the reaction RuO4(g) + 4 SiH4(g) → Ru(s) + 4 SiH3OH(g) by r2SCAN+rVV10//rev-vdW-DF2 (remark: this method missed its lab check, putting depositions too far uphill) => electronic reaction energy -9.89 eV, reaction free energy with each gas at 1 bar (200 °C) -9.23 eV, reaction free energy with each gas at 1 bar (300 °C) -9.19 eV, reaction free energy with each gas at 1 bar (400 °C) -9.15 eV
cyclo[CH2CH2CH2CH2CH2] on Si-terminated C54 TiSi2(111) by rev-vdW-DF2 => longest C-C bond length within the adsorbate 1.55 Å
unsupported (01-12) slab of corundum-type α-Al2O3 (space group R-3c) containing 8 cation layers, indexed on a 4.8 × 4.8 × 13.0 Å cell, at +2% biaxial strain, bare by r2SCAN+rVV10 (remark: not checked against measurements) => in-plane stress along the cell's 4.84 Å edge (of the equally strained bulk crystal, positive if tensile) 9.34 GPa, in-plane stress perpendicular to the cell's 4.84 Å edge (of the equally strained bulk crystal, positive if tensile) 8.76 GPa, in-plane shear stress magnitude along the cell's 4.84 Å edge (of the equally strained bulk crystal) 0.00 GPa, surface stress along the cell's 4.84 Å edge (positive if tensile) -0.16 N/m, surface stress perpendicular to the cell's 4.84 Å edge (positive if tensile) 1.83 N/m, magnitude of the shear surface stress along the cell's 4.84 Å edge 0.00 N/m
gaseous AlMe2(CH2tBu), name: dimethyl(neopentyl)aluminium by PBE0-D3(BJ)//ωB97X-D3(BJ) => vertical ionization energy 8.83 eV, adiabatic ionization energy 7.98 eV
tetragonal germanium dioxide, complex formed by interstitial H and O-site N, in its lowest form at each charge by r²SCAN (remark: not checked against measurements) => lowest principal value of the elastic dipole (positive if it expands the crystal) (charge 0) 2.7 eV, middle principal value of the elastic dipole (positive if it expands the crystal) (charge 0) 5.2 eV, highest principal value of the elastic dipole (positive if it expands the crystal) (charge 0) 7.8 eV
solid C8H22Cl2Ge3N2 (SMILES [CH3][Ge]([CH3])([CH3])[N]1CC[N]([Ge]([CH3])([CH3])[CH3])[Ge]1([Cl])[Cl]), molecular crystal, space group Pbcn, 4 formula units per primitive cell, hypothetical packing copied from the Si analogue by rev-vdW-DF2 => mean Ge-Cl bond length 2.193 Å, mean Ge-N bond length 1.843 Å, mean Ge-C bond length 1.957 Å, shortest intermolecular Ge-H contact 3.27 Å, shortest intermolecular N-H contact 2.73 Å, shortest intermolecular Cl-H contact 2.90 Å
wurtzite zinc oxide, complex formed by a Zn-site vacancy and Zn-site Si, charge +1, spin 1/2, about C1 symmetry, nucleus: Zn with 4 O at 1.93 to 2.01 Å, 2.01 Å from the atom with the most spin by r2SCAN on HSE06 geometries (remark: the isotropic part lacks core polarization) => isotropic ⁶⁷Zn hyperfine coupling a -18.3 MHz, axial ⁶⁷Zn hyperfine coupling b (A∥ = a + 2b) 2.75 MHz
wurtzite BeO (P63mc), F migration by the interstitial mechanism, path: the lowest for long-range travel within one plane, charge -1 by r²SCAN (remark: a rival form or path lies close; not checked against measurements) => migration volume (positive if pressure raises the barrier) 1.7 Å³, slope of the migration barrier with tensile biaxial strain in the (001) plane 83 meV/%, slope of the migration barrier with tensile strain under uniaxial stress along [100] (minimum over orientations) 31 meV/%, slope of the migration barrier with tensile strain under uniaxial stress along [100] (maximum over orientations) 33 meV/%
vacancy-compensated Ba-doped Pca2₁ ZrO2, Ba on 3.12% of cation sites and vacancies on 1.56% of O sites, clamped to the polar phase's (111) plane at 0% biaxial strain, in its own lowest orientation, one quasi-random Zr31BaO63 cell by GGA-PBEsol (remark: not checked against measurements) => shortest edge of the pseudocubic cell 5.053 Å, middle edge of the pseudocubic cell 5.094 Å, longest edge of the pseudocubic cell 5.276 Å
Σ9(11 11 -1)/(-1-11)[1-10] asymmetric tilt GB in fcc Rh by r²SCAN => shortest Rh-Rh distance 2.34 Å
a free-standing (111) film of 3 cation layers cut from rhombohedral (R3) HfO2, indexed on a 5.1 × 5.1 × 5.1 Å cell, bare, faces named by its polarization as cut by r2SCAN on r2SCAN+rVV10 geometries (remark: not checked against measurements) => energy of the crystal that it was cut from relative to the bulk monoclinic (P21/c) phase 203.7 meV per cation
monoclinic (P21/c) Hf0.5Zr0.5O2 where Y and Ga occupy 6.25% and 6.25% of the cation sites and compensating vacancies occupy 3.12% of the O sites, stress-free, one quasi-random Hf14Zr14Y2Ga2O62 cell by r2SCAN+rVV10 => effective coordination number of Ga 4.8, mean bond length of Ga 1.973 Å, effective coordination number of O 3.3, mean bond length of O 2.124 Å
bare Mo(110), reaction AlMe3 → C3H8Al* + H* (by C-H scission; AlMe3 = trimethylaluminium), 1.12 nm² cell by r2SCAN+rVV10 => Bader charge of the reacting C atom at the transition state -0.91 e, Bader charge of the reacting H atom at the transition state -0.29 e
neutral loss of OH on electron ionization of gaseous ZrO(OH)2 (products: ZrO(OH)⁺ + OH + 2 e⁻) by PBE0-D3(BJ)//ωB97X-D3(BJ) (remark: not checked against measurements) => thermochemical threshold energy at 0 K 11.79 eV
amorphous ternary oxide containing indium and gallium in a mole ratio of 1 to 2, O atom (bonded to 2 In and 1 Ga at 1.86 to 2.15 Å), defect-free, quenched sample 2 by LAK on r2SCAN geometries (remark: such values missed their lab check; a learned potential made the glass) => quadrupole coupling C_Q of ¹⁷O 4.04 MHz
gas-phase dissociative electron attachment e⁻ + PH2(OMe) → PH2⁻ + OCH3 by PBE0-D3(BJ)//ωB97X-D3(BJ) (remark: not checked against measurements) => thermochemical threshold energy at 0 K 2.02 eV